1. CoPd₂Te₆ [P3̄1m]: r²SCAN+rVV10 real permittivity ε′ at 633 nm -8.4, imaginary relative permittivity (2nk) at 633 nm 22
2. MgS₁₂Ti₆ [C2/m]: r²SCAN real permittivity ε′ at 633 nm 6.8, imaginary relative permittivity (2nk) at 633 nm 11
3. Cu₆PtZn₂ [C2/m]: r²SCAN real permittivity ε′ at 633 nm -13, imaginary relative permittivity (2nk) at 633 nm 7.9
4. AgAs₂Ni [P3̄m1]: r²SCAN real permittivity ε′ at 633 nm -6.2, imaginary relative permittivity (2nk) at 633 nm 27
5. ordered BaIn₀.₅Ga₁.₅ [Fmmm]: r²SCAN real permittivity ε′ at 633 nm 1.4, imaginary relative permittivity (2nk) at 633 nm 5.7
6. Al₄Au₈Ca [I4/mmm]: r²SCAN real permittivity ε′ at 633 nm -15, imaginary relative permittivity (2nk) at 633 nm 14
7. CSb₂Sc₄ [I4/mmm]: r²SCAN real permittivity ε′ at 633 nm 6.5, imaginary relative permittivity (2nk) at 633 nm 8.3
8. AsPdSc [Pnma]: r²SCAN real permittivity ε′ at 633 nm 12, imaginary relative permittivity (2nk) at 633 nm 24
9. Zn2Ga [Pnma]: r²SCAN real permittivity ε′ at 633 nm 1.6, imaginary relative permittivity (2nk) at 633 nm 43
10. AlLa₂Ni₂Zn₃ [Cm]: r²SCAN real permittivity ε′ at 633 nm 2.0, imaginary relative permittivity (2nk) at 633 nm 24
11. MgSi [P1̄]: r²SCAN real permittivity ε′ at 633 nm 14, imaginary relative permittivity (2nk) at 633 nm 18
12. Y5HfIr6 [Cmmm]: r²SCAN real permittivity ε′ at 633 nm -7.5, imaginary relative permittivity (2nk) at 633 nm 11